* bare Ag(111), ordered monolayer of the sulfonic acid C4H10O3S (R-SO3H → RSO3* + ½ H2, R = butyl): BEEF-vdW on rev-vdW-DF2 geometries (remark: this kind of calculation missed its lab check) packing density with the lowest energy per molecule among 3.47, 3.97 and 4.63 3.97 molecules/nm²
* perovskite phase of GdScO3, P21/c phase, (111) film, biaxial strain of +2%: LDA (remark: not checked against measurements) ΔE_strain relative to the unstrained structure 32.8 meV per formula unit, mean in-plane stress σ∥ (tension positive) 3.1 GPa
* the reaction CH3OH* → CH3O* + H* on Mo(110) precovered with 4.5 N(CH3)2 per nm², 1.12 nm² cell: optB88-vdW//rev-vdW-DF2 (remark: the same calculation in rev-vdW-DF2 missed its lab check on clean surfaces' barriers; the layer rearranges into a higher form than its reference, and a lower one may exist; any barrier to entering the layer is left out) apparent activation energy relative to the gas-phase reactant -0.11 eV
* N-vacancy defect near the interface of pseudomorphically strained Al0.5Ga0.5N on GaN(0001), d = 3.6 Å from interface 2 into GaN, (000-1) N-face of GaN abutting Al0.5Ga0.5N, NN: 4 Ga: HSE06 (remark: one site in one model; this method missed its lab check) vertical trap level above EV of GaN, charge state +1 → 0 3.71 eV, structural relaxation energy after vertical charging, q = +1 to q = 0 0.60 eV, vertical trap level above EV of GaN, charge state 0 → +1 2.26 eV, structural relaxation energy after vertical charging, q = 0 to q = +1 0.85 eV, 1D configuration coordinate offset ΔQ, charge states +1/0 3.3 amu^½ Å